Q: What does HSE06 + spin-orbit coupling give for holes in Ba2YInTe5 (Cmc21)?
A: The highest power factor over relaxation time (300 K) is 4.8 ×10¹⁰ W/(m K² s), the highest power factor over relaxation time (600 K) is 12 ×10¹⁰ W/(m K² s) and the highest power factor over relaxation time (900 K) is 17 ×10¹⁰ W/(m K² s).

Task: estimate the r2SCAN + spin-orbit coupling result for positive charge carriers (holes) in IrNbS4 (Pmn21) (remark: The undoped crystal's own electrons and holes change the coefficient by 10 μV/K or more up to 10¹⁸ per cm³ at 300 K, up to 10²⁰ at 600 K and up to 10²⁰ at 900 K, and the second set's often at heavier doping and lower temperature too. Those values, of which some even have their sign reversed, hang on the gap, and on giving electrons and holes the same relaxation time. r2SCAN usually makes a gap too narrow. HSE06 gives these bands a gap of 0.85 eV).
Answer: highest power factor over relaxation time (300 K) 7.5 ×10¹⁰ W/(m K² s), highest power factor over relaxation time (600 K) 9.9 ×10¹⁰ W/(m K² s) and highest power factor over relaxation time (900 K) 13 ×10¹⁰ W/(m K² s)

Task: estimate the r2SCAN+rVV10 result for Zn2Ba2Sb2O (P63/mmc) (at 300 K).
Answer: frequency below which heat is carried (50%) 50 cm-1 and frequency below which heat is carried (90%) 109 cm-1

Task: estimate the r2SCAN + spin-orbit coupling result for HfTi2Ni4As4 (Pm) (remark: The undoped crystal's own electrons and holes change the coefficient by 10 μV/K or more up to 10²⁰ per cm³ at 300 K, up to 10²¹ at 600 K and up to 10²¹ at 900 K, and the second set's often at heavier doping and lower temperature too. Those values, of which some even have their sign reversed, hang on the overlap, and on giving electrons and holes the same relaxation time. r2SCAN can close a real gap. HSE06 gives these bands no gap).
Answer: undoped Seebeck coefficient (best conducting, 300 K) 30 μV/K, undoped Seebeck coefficient (best conducting, 600 K) 44 μV/K, undoped Seebeck coefficient (best conducting, 900 K) 44 μV/K, undoped Seebeck coefficient (second, 300 K) -45 μV/K, undoped Seebeck coefficient (second, 600 K) -68 μV/K and undoped Seebeck coefficient (second, 900 K) -69 μV/K

Q: What does r2SCAN + spin-orbit coupling give for negative charge carriers (e⁻) in Ba2SiSe3S (P21/m)?
A: The Seebeck coefficient at 600 K (doping 1e+18 per cm³) is -631 μV/K, the Seebeck coefficient at 600 K (doping 1e+19 per cm³) is -433 μV/K, the Seebeck coefficient at 600 K (doping 1e+20 per cm³) is -241 μV/K and the Seebeck coefficient at 600 K (doping 1e+21 per cm³) is -96 μV/K.

Q: What does r2SCAN give for GaDy3S6 (Cmc21) (at 600 K)?
A: The lattice thermal conductivity is 1.7 W/(m K), the isotopically pure lattice thermal conductivity is 1.7 W/(m K), the lattice thermal conductivity in 100 nm grains is 1.3 W/(m K), the lattice thermal diffusivity is 0.96 mm²/s, the isochoric heat capacity is 1.78 MJ/(m³ K) and the heat capacity weighted anharmonic linewidth percent of frequency is 3.5.

Q: What does PBEsol + spin-orbit coupling give for Pt2YB2C (I4/mmm)?
A: The electron phonon coupling lambda is 1.28, the three lowest branches share of lambda is 43 %, the superconducting temperature is 18 K, the superconducting temperature anisotropic is 19 K, the superconducting temperature by McMillan's formula is 18 K and the superconducting temperature by Allen and Dynes formula is 20 K.
When it is measured, the superconducting temperature is 10 K (LuNi2B2C type).

Q: What does r2SCAN+rVV10 give for GaCdSbTe (R3m)?
A: The mean on site force constant (Cd) is 86 N/m, the mean on site force constant (Ga) is 118 N/m, the mean on site force constant (Sb) is 136 N/m and the mean on site force constant (Te) is 116 N/m.

Task: estimate the r2SCAN result for AlCs3Ge2O7 (C2/c).
Answer: mean on site force constant (Cs) 34 N/m, mean on site force constant (Al) 455 N/m, mean on site force constant (Ge) 595 N/m and mean on site force constant (O) 252 N/m

Q: What does r2SCAN give for VInCa2O6 (P21/c)?
A: The highest phonon frequency is 761 cm-1, the mean phonon frequency is 330 cm-1, the Debye temperature of the mean phonon frequency is 634 K, the widest phonon gap is 102 cm-1, the zero point energy is 61.4 meV/atom and the isochoric specific heat at 298 K is 0.579 J/(g K).

Q: What does r2SCAN give for 2-MnP4 (P-1)?
A: The mean on site force constant (Mn) is 343 N/m and the mean on site force constant (P) is 246 N/m.

Task: estimate the r2SCAN + spin-orbit coupling result for positive charge carriers (holes) in IrYSi3 (I4mm) (remark: The undoped crystal's own electrons and holes change the coefficient by 10 μV/K or more up to 10²¹ per cm³ at 300 K, up to 10²¹ at 600 K and up to 10²¹ at 900 K, and the second set's often at heavier doping and lower temperature too. Those values hang on the overlap, and on giving electrons and holes the same relaxation time. HSE06 gives these bands no gap).
Answer: highest power factor over relaxation time (300 K) 0.14 ×10¹⁰ W/(m K² s), highest power factor over relaxation time (600 K) 0.44 ×10¹⁰ W/(m K² s) and highest power factor over relaxation time (900 K) 0.81 ×10¹⁰ W/(m K² s)

Q: What does HSE06 + spin-orbit coupling give for electrons in PbAlO(BO3) (Pnma)?
A: The Seebeck coefficient at 600 K (doping 1e+18 per cm³) is -704 μV/K, the Seebeck coefficient at 600 K (doping 1e+19 per cm³) is -506 μV/K, the Seebeck coefficient at 600 K (doping 1e+20 per cm³) is -308 μV/K and the Seebeck coefficient at 600 K (doping 1e+21 per cm³) is -119 μV/K.

Task: estimate the r2SCAN+rVV10 result for CuGeS3 (P21/m) (at 300 K).
Answer: frequency below which heat is carried in 100 nm grains (50%) 77 cm-1 and frequency below which heat is carried in 100 nm grains (90%) 145 cm-1

Q: What does r2SCAN give for MnPr2BaS5 (I4/mcm)?
A: The mean phonon frequency (Ba) is 70 cm-1, the mean phonon frequency (Pr) is 108 cm-1, the mean phonon frequency (Mn) is 186 cm-1 and the mean phonon frequency (S) is 207 cm-1.

Q: What does r2SCAN+rVV10 give for LaNaSe2 (R-3m)?
A: The energy above hull is 0.0 meV/atom, the cohesive energy is 4.70 eV/atom and the density is 4.74 g/cm³.

Q: What does r2SCAN + spin-orbit coupling give for positive charge carriers (holes) in CuAg2PSe4 (I-4) (remark: The undoped crystal's own electrons and holes change the coefficient by 10 μV/K or more up to 10¹⁸ per cm³ at 600 K and up to 10¹⁹ at 900 K, and the second set's often at heavier doping and lower temperature too. Those values, of which some even have their sign reversed, hang on the gap, and on giving electrons and holes the same relaxation time. r2SCAN usually makes a gap too narrow. HSE06 gives these bands a gap of 1.22 eV)?
A: The Seebeck coefficient at 900 K (doping 1e+18 per cm³) is -165 μV/K, the Seebeck coefficient at 900 K (doping 1e+19 per cm³) is 385 μV/K, the Seebeck coefficient at 900 K (doping 1e+20 per cm³) is 396 μV/K and the Seebeck coefficient at 900 K (doping 1e+21 per cm³) is 205 μV/K.

Q: What does r2SCAN+rVV10 give for BeCs2Se2 (Cmmm)?
A: The mean phonon frequency (Cs) is 51 cm-1, the mean phonon frequency (Be) is 484 cm-1 and the mean phonon frequency (Se) is 101 cm-1.

Q: What does r2SCAN give for ZnCdGe2P4 (I-4)?
A: The percent change of axes for 1 percent of volume (a) is 0.34 and the percent change of axes for 1 percent of volume (c) is 0.33.

Task: estimate the HSE06 + spin-orbit coupling result for positive charge carriers (holes) in BiCaO3 (R3) (remark: The holes are so heavy that they may hop rather than move in bands, which the calculation assumes).
Answer: Seebeck coefficient at 900 K (doping 1e+18 per cm³) 847 μV/K, Seebeck coefficient at 900 K (doping 1e+19 per cm³) 648 μV/K, Seebeck coefficient at 900 K (doping 1e+20 per cm³) 450 μV/K and Seebeck coefficient at 900 K (doping 1e+21 per cm³) 249 μV/K

Q: What does r2SCAN+rVV10 give for Cd2SrCs2Te4 (C2/m)?
A: The mean on site force constant (Cs) is 24 N/m, the mean on site force constant (Sr) is 64 N/m, the mean on site force constant (Cd) is 68 N/m and the mean on site force constant (Te) is 70 N/m.

Q: What does r2SCAN+rVV10 give for BiLaK2Te4 (P2/m) (at 300 K)?
A: The median free path (heat carriers) is 14 nm, the median speed (heat carriers) is 1.4 km/s and the median lifetime (heat carriers) is 9.8 ps.

Q: What does HSE06 + spin-orbit coupling give for CuIn3P2S2 (P-4m2)?
A: The undoped Seebeck coefficient (a, 600 K) is -625 μV/K, the undoped Seebeck coefficient (a, 900 K) is -410 μV/K, the undoped Seebeck coefficient (c, 600 K) is -707 μV/K and the undoped Seebeck coefficient (c, 900 K) is -492 μV/K.

Task: estimate the HSE06 + spin-orbit coupling result for GaZn2CuTe4 (I-42m).
Answer: undoped carriers of each sign (900 K) 3.6e+15 per cm³

Task: estimate the r2SCAN result for Ba3ZrF10 (Cmcm).
Answer: highest phonon frequency 548 cm-1, highest longitudinal phonon frequency at gamma 548 cm-1, mean phonon frequency 229 cm-1, Debye temperature of the mean phonon frequency 440 K, widest phonon gap 0 cm-1 and zero point energy 42.6 meV/atom

Task: estimate the PBEsol + spin-orbit coupling result for LaOs2Si2 (I4/mmm).
Answer: plasma energy 4.1 eV, root mean square Fermi speed 0.48 ×10⁶ m/s, states of both spins at Fermi level 0.48 per eV per atom, electron phonon coupling lambda 0.29, transport electron phonon coupling 0.31 and phonon energy below which half of the transport coupling lies 14 meV

Q: What does r2SCAN give for Ag2BaS2 (P-3m1)?
A: The mean longitudinal polar phonon is 27 meV.

Task: estimate the r2SCAN+rVV10 result for Sn2ZrSe4 (Pbam).
Answer: vibrational free energy (50 K) 21 meV/atom, vibrational free energy (100 K) 14 meV/atom, vibrational free energy (200 K) -14 meV/atom, vibrational free energy (298 K) -53 meV/atom, vibrational free energy (600 K) -217 meV/atom and vibrational free energy (1000 K) -495 meV/atom

Q: What does HSE06 + spin-orbit coupling give for negative charge carriers (e⁻) in Bi2Se3O10 (C2/c)?
A: The highest power factor over relaxation time (300 K) is 4.6 ×10¹⁰ W/(m K² s), the highest power factor over relaxation time (600 K) is 5.7 ×10¹⁰ W/(m K² s) and the highest power factor over relaxation time (900 K) is 7.4 ×10¹⁰ W/(m K² s).

Q: What does r2SCAN and r2SCAN+rVV10 give for HgK6Se4 (P63mc)?
A: The electronic permittivity is 3.86, the ionic permittivity is 3.63, the refractive index is 1.96, the birefringence is 0.032, the reflectance below the gap is 0.106 and the electronic polarisability is 42.1 Å³ per formula unit.

Task: estimate the r2SCAN + spin-orbit coupling result for negative charge carriers (e⁻) in WMgYNaO6 (P21) (remark: The electrons are so heavy that they may hop rather than move in bands, which the calculation assumes).
Answer: highest power factor over relaxation time (300 K) 7.2 ×10¹⁰ W/(m K² s), highest power factor over relaxation time (600 K) 10 ×10¹⁰ W/(m K² s) and highest power factor over relaxation time (900 K) 9.8 ×10¹⁰ W/(m K² s)

Q: What does r2SCAN+U give for ScNiF5 (C2/c)?
A: The mean on site force constant (Ni) is 252 N/m, the mean on site force constant (Sc) is 288 N/m and the mean on site force constant (F) is 128 N/m.